First-principles data

[r²SCAN] FeB-type HfSi (Pnma), dilute Al solute: enthalpy of solution of Al substituting for Si = -0.27 eV, solution energy of Al on the Si site at saturation = 0.11 eV, relaxation volume of Al on the Si site = 3.9 Å^3